| crystal | space group | system | theory | remark | result |
|---|---|---|---|---|---|
| monoclinic HfO<sub>2</sub> | - | Ca<sub>Hf</sub>–S<sub>O</sub> center | DFT (r2SCAN) | Ca_Hf–S_O(+4) may not be converged | metastable (+5/+4) transition level above the valence band -0.57 eV; metastable (+4/+3) transition level above the valence band 0.88 eV |
| beta-N<sub>4</sub>Si<sub>3</sub> | - | Ge<sub>Si</sub>–Ti<sub>Si</sub> center | hybrid DFT (HSE06) | Ge_Si–Ti_Si(-3) has rearranged away from the named sites; some electrons of Ge_Si–Ti_Si(-3) may be the host's own | metastable (-2/-3) triple acceptor level above the valence band 4.70 eV; metastable (-2/-3) triple acceptor level below the conduction band 1.08 eV |
| rutile O<sub>2</sub>Sn | - | Ga<sub>Sn</sub>–N<sub>O</sub> center | hybrid DFT (HSE06) | - | metastable (+2/+1) double donor level above the valence band 1.78 eV; metastable (+2/+1) double donor level below the conduction band 1.07 eV; metastable (+1/0) donor level above the valence band 1.97 eV; metastable (+1/0) donor level below the conduction band 0.87 eV; metastable (0/-1) acceptor level above the valence band 1.16 eV; metastable (0/-1) acceptor level below the conduction band 1.68 eV |
| baddeleyite (O<sub>2</sub>Zr) | - | Ge<sub>Zr</sub>–La<sub>Zr</sub> center | hybrid DFT (HSE06) | - | metastable (-1/-2) double acceptor level above the valence band 4.47 eV; metastable (-1/-2) double acceptor level below the conduction band 0.74 eV; metastable (-2/-3) triple acceptor level above the valence band 3.67 eV; metastable (-2/-3) triple acceptor level below the conduction band 1.53 eV |
| β-Ga2O3 | C2/m | C on O's site next to Hf on Ga's site | PBE0 | C_O–Hf_Ga(+5) may not be converged; the host may rearrange around C_O–Hf_Ga(+5) | metastable (+5/+4) transition level above the valence band 2.26 eV |
| wurtzite AlN | P6<sub>3</sub>mc | Be<sub>Al</sub>–C<sub>N</sub> center | DFT (r2SCAN) | - | metastable (+3/+2) triple donor level above the valence band 0.43 eV; metastable (+2/+1) double donor level above the valence band 0.69 eV; metastable (+1/0) donor level above the valence band 0.08 eV |
| 4H-SiC | P63mc | Ti on Si's site next to interstitial H | hybrid DFT (HSE06) | - | metastable (+1/0) donor level above the valence band 2.11 eV; metastable (+1/0) donor level below the conduction band 1.03 eV; metastable (0/-1) acceptor level above the valence band 1.56 eV; metastable (0/-1) acceptor level below the conduction band 1.58 eV |
| GaInO<sub>4</sub>Zn | P2/m | Sn<sub>Ga</sub>–V<sub>Ga</sub> center, atomically ordered alloy | hybrid DFT (HSE06) | - | metastable (0/-1) acceptor level above the valence band 1.07 eV; metastable (0/-1) acceptor level below the conduction band 1.91 eV; metastable (-1/-2) double acceptor level above the valence band 1.28 eV; metastable (-1/-2) double acceptor level below the conduction band 1.70 eV |
| B4 OZn | - | Li<sub>Zn</sub>–N<sub>O</sub> center | DFT (r2SCAN) | the host may rearrange around Li_Zn–N_O(+2) | metastable (+3/+2) triple donor level above the valence band -0.76 eV; metastable (+2/+1) double donor level above the valence band 0.31 eV |
| alpha-Al2O3 | R-3c | Ca on Al's site next to interstitial Cu | hybrid DFT (HSE06) | the host may rearrange around Ca_Al–Cu_i(-2) | metastable (-1/-2) double acceptor level above the valence band 6.96 eV; metastable (-1/-2) double acceptor level below the conduction band 1.15 eV |
| bixbyite In<sub>2</sub>O<sub>3</sub> | - | C<sub>O</sub>–V<sub>O</sub> center | hybrid DFT (HSE06) | - | metastable (+3/+2) triple donor level above the valence band 1.92 eV; metastable (+3/+2) triple donor level below the conduction band 0.68 eV; metastable (+2/+1) double donor level above the valence band 2.10 eV; metastable (+2/+1) double donor level below the conduction band 0.50 eV; metastable (+1/0) donor level above the valence band 2.12 eV; metastable (+1/0) donor level below the conduction band 0.49 eV |
| zincblende AsGa | F-43m | Se<sub>As</sub>–V<sub>As</sub> center | DFT (r2SCAN) | Se_As–v_As can rearrange into a lower defect | metastable (+2/+1) double donor level above the valence band 0.33 eV |